First-principles data

According to LAK, CoMg2In2 (P4/mmm, No. 123) (remark: doubtful: the cell and its end members may not have kept one structure) has a mixing enthalpy with respect to Pm-3m CoIn4 and Pm-3m CoMg4 of -30.32 meV per atom.